First-principles data

r²SCAN+rVV10 gives Cs6AgBr5 [C2/m] a 5p-projected electron count per Cs site in the occupied bands of 6.0, an occupied Cs 5p band center relative to the valence band maximum of -8.46 eV, a 4d-projected electron count per Ag site in the occupied bands of 10, an occupied Ag 4d band center relative to the valence band maximum of -2.69 eV, a 4p-projected electron count per Br site in the occupied bands of 5.8 and an occupied Br 4p band center relative to the valence band maximum of -2.47 eV. r2SCAN gives RhPtSn [P6_3/mmc] a 5p-projected electron count per Sn site in the occupied bands of 2.5 and an occupied Sn 5p band center relative to the Fermi level of -4.47 eV. r2SCAN predicts that CeNiC2 [Amm2] has a 2p-projected electron count per C site in the occupied bands of 3.2 and an occupied C 2p band center relative to the Fermi level of -5.26 eV. r2SCAN gives Mg2NiCu5 [P4/mmm] a 3d-projected electron count per Ni site in the occupied bands of 9.1, an occupied Ni 3d band center relative to the Fermi level of -1.39 eV, a 3d-projected electron count per Cu site in the occupied bands of 9.8 and an occupied Cu 3d band center relative to the Fermi level of -3.13 eV. r2SCAN gives MgPd2As [Cmcm] a 4d-projected electron count per Pd site in the occupied bands of 9.3, an occupied Pd 4d band center relative to the Fermi level of -3.43 eV, a 4s-projected electron count per As site in the occupied bands of 1.7, an occupied As 4s band center relative to the Fermi level of -11.75 eV, a 4p-projected electron count per As site in the occupied bands of 3.8 and an occupied As 4p band center relative to the Fermi level of -4.55 eV. r2SCAN gives Zr6Nb2O17 [C2] a 4d-projected electron count per Zr site in the occupied bands of 1.7, an occupied Zr 4d band center relative to the valence band maximum of -3.53 eV, a 4d-projected electron count per Nb site in the occupied bands of 2.4, an occupied Nb 4d band center relative to the valence band maximum of -4.16 eV, a 2p-projected electron count per O site in the occupied bands of 4.9 and an occupied O 2p band center relative to the valence band maximum of -2.59 eV. r2SCAN gives LaSc6Zr2 [P-6m2] a 4d-projected electron count per Zr site in the occupied bands of 3.1 and an occupied Zr 4d band center relative to the Fermi level of -1.17 eV. r2SCAN predicts that Ti6MnFe5 [Cmmm] has a 3d-projected electron count per Ti site in the occupied bands of 2.9, an occupied Ti 3d band center relative to the Fermi level of -2.05 eV, a 3d-projected electron count per Mn site in the occupied bands of 6.1, an occupied Mn 3d band center relative to the Fermi level of -1.28 eV, a 3d-projected electron count per Fe site in the occupied bands of 7.0 and an occupied Fe 3d band center relative to the Fermi level of -1.72 eV. r²SCAN+rVV10 predicts that C18H16Br2N4 [P21/c] has a 4p-projected electron count per Br site in the occupied bands of 5.0 and an occupied Br 4p band center relative to the valence band maximum of -2.86 eV. r2SCAN gives MgGa4Al [C2/m] a 4s-projected electron count per Ga site in the occupied bands of 1.2, an occupied Ga 4s band center relative to the Fermi level of -5.87 eV, a 4p-projected electron count per Ga site in the occupied bands of 2.2, an occupied Ga 4p band center relative to the Fermi level of -3.73 eV, a 3p-projected electron count per Al site in the occupied bands of 1.9 and an occupied Al 3p band center relative to the Fermi level of -4.68 eV. r2SCAN predicts that TlFeTiS3 [P-1] has a 6s-projected electron count per Tl site in the occupied bands of 1.9, an occupied Tl 6s band center relative to the valence band maximum of -5.18 eV, a 6p-projected electron count per Tl site in the occupied bands of 0.9, a 3d-projected electron count per Fe site in the occupied bands of 6.5, an occupied Fe 3d band center relative to the valence band maximum of -2.96 eV and a 3d-projected electron count per Ti site in the occupied bands of 2.7. r2SCAN predicts that LaNi2Si2 [I4/mmm] has a 3p-projected electron count per Si site in the occupied bands of 3.0 and an occupied Si 3p band center relative to the Fermi level of -3.21 eV. r2SCAN gives ScCo2In [Pmma] a 3d-projected electron count per Sc site in the occupied bands of 1.9, an occupied Sc 3d band center relative to the Fermi level of -2.07 eV, a 3d-projected electron count per Co site in the occupied bands of 7.7, an occupied Co 3d band center relative to the Fermi level of -2.81 eV, a 5s-projected electron count per In site in the occupied bands of 1.2 and an occupied In 5s band center relative to the Fermi level of -6.33 eV. r²SCAN+rVV10 predicts that BiF5 [C2/c] has a 6s-projected electron count per Bi site in the occupied bands of 0.9, an occupied Bi 6s band center relative to the valence band maximum of -7.78 eV, a 6p-projected electron count per Bi site in the occupied bands of 0.8, an occupied Bi 6p band center relative to the valence band maximum of -3.21 eV, a 2p-projected electron count per F site in the occupied bands of 5.5 and an occupied F 2p band center relative to the valence band maximum of -1.33 eV. r²SCAN+rVV10 gives K4LaCe3S8 [R-3m] a 3p-projected electron count per K site in the occupied bands of 6.0, an occupied K 3p band center relative to the valence band maximum of -14.43 eV, a 5d-projected electron count per La site in the occupied bands of 1.7, a 4f-projected electron count per La site in the occupied bands of 0.2, an occupied La 4f band center relative to the valence band maximum of -2.54 eV and a 5d-projected electron count per Ce site in the occupied bands of 1.7. r2SCAN predicts that CuMg14AlO16 [Pmmm] has a 3d-projected electron count per Cu site in the occupied bands of 9.9, an occupied Cu 3d band center relative to the valence band maximum of -1.45 eV, a 3p-projected electron count per Al site in the occupied bands of 0.7, an occupied Al 3p band center relative to the valence band maximum of -7.76 eV, a 2p-projected electron count per O site in the occupied bands of 5.5 and an occupied O 2p band center relative to the valence band maximum of -5.92 eV. r2SCAN gives HoPS [Pnma] a 5d-projected electron count per Ho site in the occupied bands of 2.0, a 3p-projected electron count per P site in the occupied bands of 3.5, a 3p-projected electron count per S site in the occupied bands of 4.7 and an occupied S 3p band center relative to the valence band maximum of -2.90 eV. r2SCAN gives Ba3Ag2Ga4 [C2/m] a 4p-projected electron count per Ga site in the occupied bands of 2.7 and an occupied Ga 4p band center relative to the Fermi level of -1.92 eV. r2SCAN predicts that MgV3O9 [C2/c] has a 3d-projected electron count per V site in the occupied bands of 2.9, an occupied V 3d band center relative to the valence band maximum of -3.24 eV, a 2p-projected electron count per O site in the occupied bands of 4.8 and an occupied O 2p band center relative to the valence band maximum of -2.23 eV. r2SCAN predicts that WNi5Rh6 [C2/m] has a 5d-projected electron count per W site in the occupied bands of 4.7, an occupied W 5d band center relative to the Fermi level of -3.69 eV, a 3d-projected electron count per Ni site in the occupied bands of 8.7, an occupied Ni 3d band center relative to the Fermi level of -2.13 eV, a 4d-projected electron count per Rh site in the occupied bands of 8.3 and an occupied Rh 4d band center relative to the Fermi level of -3.04 eV. r²SCAN+rVV10 gives BeSb2F12 [P1] a 5s-projected electron count per Sb site in the occupied bands of 0.6, an occupied Sb 5s band center relative to the valence band maximum of -7.04 eV, a 5p-projected electron count per Sb site in the occupied bands of 0.8, an occupied Sb 5p band center relative to the valence band maximum of -3.66 eV, a 2p-projected electron count per F site in the occupied bands of 5.6 and an occupied F 2p band center relative to the valence band maximum of -1.74 eV. r2SCAN predicts that La2Pt4In3Si [P-4m2] has a 5s-projected electron count per In site in the occupied bands of 1.2, an occupied In 5s band center relative to the Fermi level of -6.14 eV, a 5p-projected electron count per In site in the occupied bands of 2.1, an occupied In 5p band center relative to the Fermi level of -3.09 eV, a 3p-projected electron count per Si site in the occupied bands of 2.8 and an occupied Si 3p band center relative to the Fermi level of -3.27 eV. r²SCAN+rVV10 gives Pt3Rh2Se10 [P-3m1] a 5d-projected electron count per Pt site in the occupied bands of 8.4, an occupied Pt 5d band center relative to the Fermi level of -4.29 eV, a 4d-projected electron count per Rh site in the occupied bands of 7.9, an occupied Rh 4d band center relative to the Fermi level of -2.46 eV, a 4p-projected electron count per Se site in the occupied bands of 4.2 and an occupied Se 4p band center relative to the Fermi level of -3.58 eV. r²SCAN+rVV10 predicts that CaC18 [P-62m] has a 2p-projected electron count per C site in the occupied bands of 2.9 and an occupied C 2p band center relative to the Fermi level of -7.75 eV.